First-principles data

r2SCAN+rVV10 predicts that a Ho2NBr2(0001) slab in R-3m has a workfunction of 4.12 eV.
r2SCAN gives CuHgInTe3 in I-42d an elastic shear modulus of 18 GPa and an elastic modulus of 49 GPa.
r2SCAN predicts that a MnNiP(11-21) slab in P-62m has a r2SCAN-calculated energy of nondissociative adsorption of NH3 of -1.08 eV.
r2SCAN predicts that the (104) surface of Cu7Be in P4/mmm has a specific surface energy of 1.65 J/m².
r2SCAN gives a Ca4Al6O13(110) slab in I-43m a VBM depth below vacuum of 4.80 eV.
r2SCAN gives RuNbO4 in I41md a formation enthalpy of -2.12 eV per atom.
r2SCAN predicts that Ca3Pt2Zn2P4 in P-3m1 has a net magnetization of 0.00 μ_B/atom.
a search for hops corrected in HSE06 (with a learned potential, which alone relaxed some or all structures) predicts that In3CrF6 in R-3 (remark: here with no correction for the supercell's size) has a HSE06 hybrid-functional diffusion barrier of fluorine vacancies along the easiest route of 0.845 eV.